Computed values

InAuNiSn (P3m1), (11-20) in-plane biaxial strain of -0.75% | DFT (r2SCAN) (remark: doubtful) | E(ε) − E(0): 0.768 meV atom⁻¹
orthorhombic Cu2GeSe3 (Imm2), (010) in-plane biaxial strain of +0.5% | hybrid DFT (HSE06) | E(ε) − E(0): 0.413 meV atom⁻¹ | ⟨σ∥⟩ (tension positive): 0.598 GPa
Bi2STeCl2 (P3m1), ε_[0001] = -1%, uniaxial | DFT (LDA) | E(ε) − E(0): 0.233 meV atom⁻¹ | uniaxial stress (+ tensile, − compressive): -0.204 GPa
Pb2SnSSe2 (P-3m1), -1% biaxial strain in the (10-10) plane | vdW-DF2 | E(ε) − E(0): 1.587 meV atom⁻¹ | ⟨σ∥⟩ (tension positive): -0.827 GPa
Cs3H2F (Immm), (001) in-plane biaxial strain of +0.75% | PBEsol+D3(BJ) | E(ε) − E(0): 0.311 meV atom⁻¹ | ⟨σ∥⟩ (tension positive): 0.239 GPa
chalcopyrite MgGeP2, (100) in-plane biaxial strain of +1% | DFT (PBEsol) | E(ε) − E(0): 1.260 meV atom⁻¹ | ⟨σ∥⟩ (tension positive): 0.912 GPa
antiferrodistortive SrTiO3, shear strain of +3.6% between the [110] and [001] directions | rigid-ion Morse (force field) (remark: doubtful) | E(ε) − E(0): 6.164 meV atom⁻¹ | tangential stress: 4.548 GPa
Au2AgIn2Sn (P-4m2), (001) in-plane biaxial strain of -2.25% | DFT (r2SCAN) (remark: doubtful) | E(ε) − E(0): 2.679 meV atom⁻¹
HfO2 (P4_2/nmc), (100) in-plane biaxial strain of -2.4% | PET-MAD-S 1.6+D3(BJ) (machine-learned potential) | E(ε) − E(0): 13.31 meV atom⁻¹ | ⟨σ∥⟩ (tension positive): -8.553 GPa
MgIn2GeN4 (I-42m), -1.5% biaxial strain in the (100) plane | MS1 | E(ε) − E(0): 4.375 meV atom⁻¹ | ⟨σ∥⟩ (tension positive): -3.086 GPa
SrZnO2 (R-3m), (0001) in-plane biaxial strain of -1.2% | SevenNet-0 (machine-learned potential) | E(ε) − E(0): 1.371 meV atom⁻¹ | ⟨σ∥⟩ (tension positive): -0.943 GPa
MgO (P4_2/mnm), uniaxial [110] strain of -1.5%, laterally clamped | PET-OMAD-S (machine-learned potential) | E(ε) − E(0): 1.506 meV atom⁻¹ | uniaxial stress (+ tensile, − compressive): -2.580 GPa
Au2Tl2I3Br5 (P1), (001) in-plane biaxial strain of +1.5% | r2SCAN+rVV10 | E(ε) − E(0): 1.009 meV atom⁻¹ | ⟨σ∥⟩ (tension positive): 0.303 GPa
Cd5S2Se3 (R3m), (0001) in-plane biaxial strain of -0.5% | DFT (r2SCAN) | E(ε) − E(0): 0.380 meV atom⁻¹ | ⟨σ∥⟩ (tension positive): -0.449 GPa
BaSnF6 (R-3m), ε_[11-20] = +1%, uniaxial | r2SCAN+SOC | E(ε) − E(0): 0.340 meV atom⁻¹ | uniaxial stress (+ tensile, − compressive): 0.727 GPa
wurtzite InP, ε_[1-100] = +0.75%, uniaxial | PET-MAD-S 1.6 (machine-learned potential) | E(ε) − E(0): 0.367 meV atom⁻¹ | uniaxial stress (+ tensile, − compressive): 0.615 GPa
CdGaAlSSe3 (P1), (001) in-plane biaxial strain of +2% | DFT (r2SCAN) | E(ε) − E(0): 2.579 meV atom⁻¹ | ⟨σ∥⟩ (tension positive): 0.803 GPa
ZnO, +1.6% (11-20) biaxial strain, out-of-plane dimension fixed | DFT (r2SCAN) | E(ε) − E(0): 5.993 meV atom⁻¹ | ⟨σ∥⟩ (tension positive): 4.865 GPa
LaHfNbO6 (P-31c), +0.5% biaxial strain in the (0001) plane | DFT (r2SCAN) | E(ε) − E(0): 0.668 meV atom⁻¹ | ⟨σ∥⟩ (tension positive): 1.491 GPa
MgZnPb2As4 (I-4), uniaxial [100] strain of +2.4%, laterally clamped | DFT (r2SCAN) | E(ε) − E(0): 3.406 meV atom⁻¹ | uniaxial stress (+ tensile, − compressive): 1.620 GPa
TiTa4 (R-3m), (0001) in-plane biaxial strain of -1.2% | PET-OMAD-S (machine-learned potential) | E(ε) − E(0): 2.340 meV atom⁻¹ | ⟨σ∥⟩ (tension positive): -1.816 GPa
AlN (F-43m), ε_[110] = -3%, uniaxial | optB88-vdW | E(ε) − E(0): 10.27 meV atom⁻¹ | uniaxial stress (+ tensile, − compressive): -10.60 GPa
Ga2BP3 (Cmc21), -0.75% uniaxial strain along [010] | MS0 | E(ε) − E(0): 0.607 meV atom⁻¹ | uniaxial stress (+ tensile, − compressive): -1.677 GPa
Mg3BN3 (P4/mmm), (001) in-plane biaxial strain of -0.8% | MS0 | E(ε) − E(0): 1.554 meV atom⁻¹ | ⟨σ∥⟩ (tension positive): -2.488 GPa